Calculated properties

When LuYO3 (space group R3c, No. 161) (uniaxial strain ∥ [11-20]: +1.5%) is calculated with DFT-PBEsol, the electron band mass is 0.44 m_0.